First-principles data

formula	space group	case	theory	result
ZrSi2C3	Pmm2, #25	neutral Zr interstitial, 24-atom supercell, referenced to the pure elements	DFT-PBEsol	formation enthalpy 1.33 eV
ordered Rb0.5K1.5AuP	Pm, #6	neutral Au interstitial, 32 atoms per supercell	DFT (LDA)	calculated width of the largest electronic gap close to EF 0.867 eV; calculated HOMO-LUMO gap 0.000 eV
Mo2WTa	Imm2, #44	neutral W-on-Mo antisite (next to 2 Mo, 4 Ta and 2 W), 36 atoms per supercell	DFT-r2SCAN	mean outward relaxation of the nearest neighbours around the defect 0.004 Å; largest host-atom relaxation distance 0.008 Å
Hg2Ag4SeSI4	Cm, #8	-	DFT-PBEsol	V/N 30.8 Å3/atom